First-principles data

Q: What does r²SCAN give for Ba2ReH7 in Cm (+0.8% biaxial strain in the (001) plane)?
A: The maximum first-shell bond length around rhenium is 1.791 angstrom and the strain component in the direction normal to (001) is -0.617 %.

Q: What does r²SCAN give for ReRh2 in Cmcm (-2% biaxial strain in the (010) plane)?
A: The maximum first-shell bond length around rhenium is 2.744 angstrom and the strain component in the direction normal to (010) is 1.460 %.